| crystal | symmetry | functional | result |
|---|---|---|---|
| Ge3Si5 | Cm | DFT-LDA | hole mass (harmonic mean over directions) 0.169 m_e |
| GdGaAl2O6 | Cm | GGA-PBEsol | hole mass (harmonic mean over directions) 1.881 m_e; largest spin moment on one atom 6.675 μB |